crystal & symmetry & case & functional & remark & result \\
\hline
low-density a-InGaZnO4 (ρ = 5.24 g/cm³) & - & O atom (neighbours Zn at 1.96 Å (which has 4 O), In at 2.09 Å (4 O), In at 2.15 Å (5 O), Zn at 2.26 Å (4 O); 3.34 Å from the defect) at an O vacancy holding two H (charge 0; as two H on metals; the missing O was bonded to 1 In, 1 Ga and 1 Zn; nearest metals Ga at 1.7 Å, Zn at 2.0 Å, In at 2.6 Å, Zn at 3.0 Å and In at 3.6 Å) & LAK ΔSCF on r2SCAN geometries & not checked against measurements; a learned potential made the glass; includes a lasting rearrangement of the glass & O 1s binding energy relative to the average for oxygen in the defect-free film 0.32 eV \\
amorphous phase of In-Ga-Zn-O with 5:1:6 cation stoichiometry & - & O atom (of a hydroxyl; neighbours Zn at 1.98 Å (which has 4 O), Zn at 2.00 Å (4 O), In at 2.20 Å (5 O); H at 1.007 Å; 1.01 Å from the defect) at interstitial H (charge +1; as a hydroxyl; nearest metals Zn at 2.4 Å, Zn at 2.4 Å, In at 2.6 Å, Ga at 2.7 Å and In at 2.9 Å) & r2SCAN ΔSCF & a learned potential made the glass; without the cell's charged background, about 0.2 eV higher per unit of positive charge & O 1s binding energy relative to the average for oxygen in the defect-free film 2.03 eV \\
amorphous phase of In-Ga-Zn-O with 3:1:1 cation stoichiometry & - & O atom (neighbours In at 2.12 Å (which has 4 O), In at 2.13 Å (4 O), In at 2.28 Å (6 O), In at 2.40 Å (6 O); 2.31 Å from the defect) at an O vacancy (charge +2; the missing O was bonded to 2 In and 2 Zn; nearest metals Zn at 2.1 Å, In at 2.2 Å, In at 2.4 Å, Zn at 3.1 Å and In at 3.8 Å) & r2SCAN ΔSCF & not checked against measurements; a learned potential made the glass; without the cell's charged background, about 0.2 eV higher per unit of positive charge & O 1s binding energy relative to the average for oxygen in the defect-free film 0.82 eV \\
bare monoclinic ZrO2(-111) & - & O atom (bonded to C, and to Zr of the surface; one of 2 alike) of intact adsorbed CO2, coverage 0.75 per nm² & PBEsol ΔSCF on r2SCAN+rVV10 geometries & not checked against measurements & O 1s binding energy minus that of O bonded to C in gaseous CO2 -4.90 eV \\
beta-gallium sesquioxide & No. 12 & pair made of H at an interstitial site and a Zr substitutional on Ga, charge 0, on the Ga site with 6 O at 1.94 to 2.07 Å, atom: O with 3 Ga at 1.87 to 1.88 Å, 2.3 Å from the defect & HSE06 ΔSCF on r2SCAN geometries & such values missed their lab check & O 1s binding energy shift with respect to the corresponding site in the pristine bulk -0.46 eV; O 1s core-level shift with respect to the site-averaged pristine bulk value -0.33 eV \\
A-type lanthanum sesquioxide & - & pair made of a vacant O site and an Al substitutional on La, charge 0, on the O site with 4 La at 2.37 to 2.45 Å, atom: O with 1 Al at 1.84 Å and 3 La at 2.49 to 2.57 Å, 1.8 Å from the defect & PBEsol ΔSCF on r2SCAN geometries & such values missed their lab check & O 1s binding energy shift with respect to the corresponding site in the pristine bulk 0.12 eV; O 1s core-level shift with respect to the site-averaged pristine bulk value 0.25 eV \\
amorphous Ga-Zn-O with Ga:Zn = 1:1 & - & O atom (neighbours Ga at 1.86 Å (which has 4 O), Ga at 1.94 Å (4 O), Zn at 2.10 Å (4 O), Zn at 2.25 Å (5 O); 2.4 Å from the defect) at an O vacancy holding one H (charge +1; as H on metal; the missing O was bonded to 1 Ga and 2 Zn; nearest metals Zn at 2.0 Å, Ga at 2.1 Å, Zn at 2.3 Å, Ga at 2.9 Å and Ga at 3.2 Å) & LAK ΔSCF on r2SCAN geometries & not checked against measurements; a learned potential made the glass; without the cell's charged background, about 0.2 eV higher per unit of positive charge & O 1s binding energy relative to the average for oxygen in the defect-free film 0.20 eV \\
Al2O3 on Si(001) & - & O atom (bonded to 2 Al at 1.69 to 1.71 Å with an angle of 121°; 3.2 Å from the defect's centre; 2.4 Å into the amorphous Al2O3 from the interface) at a Si dangling bond (backed by two Si and one O) (charge 0; spin moment 1 μB; 0.6 Å into the Si from the interface) in a stack & PBEsol ΔSCF on HSE06 geometries & atoms' shifts narrowly missed their lab check; one small model of the interface; the mean of any spin-split line & O 1s XPS peak shift toward higher binding energy from the average position inside the amorphous Al2O3 before the defect is introduced -1.22 eV \\